DFT results

## ZrGeO4 (No. 65)
r²SCAN results
maximum zone-centre vibrational frequency of the computational cell: 805.3 1/cm

## GeS2 (No. 33)
r²SCAN results
maximum zone-centre vibrational frequency of the computational cell: 419.7 1/cm

## Hf2Cl4IBr3 (No. 1)
HSE06+D3 results
maximum zone-centre vibrational frequency of the computational cell: 297.6 1/cm
ΔE_mix vs. P2/c HfCl2Br2 and P2/c HfCl2I2: 1.162 meV/atom

## NbVF6 (No. 139), +1% uniaxial strain along [110]
r²SCAN results
maximum zone-centre vibrational frequency of the computational cell: 595.4 1/cm
largest local spin magnetic moment μ_spin: 2.256 Bohr magnetons
ΔE vs. the undeformed cell: 1.199 meV/atom
longitudinal stress in uniaxial tension (+) or compression (−): 2.325 GPa

## Cs2SrSn2Se2S2 (No. 12)
HSE results
maximum zone-centre vibrational frequency of the computational cell: 286.6 1/cm

## Tl2SBr5Cl (I4mm)
r²SCAN results
maximum zone-centre vibrational frequency of the computational cell: 303.1 1/cm

## SnSi4C (No. 8)
PET-OMAD-S (machine-learned potential) results
maximum zone-centre vibrational frequency of the computational cell: 706.7 1/cm

## BiScO3 (R3c)
r²SCAN results
maximum zone-centre vibrational frequency of the computational cell: 668.3 1/cm